Calculated properties

GeN₈Si₃Sn₂ (Pm), (001) in-plane biaxial strain of -0.5% by PET-OMAD-S (machine-learned potential) => volume 12.5 Å³ per atom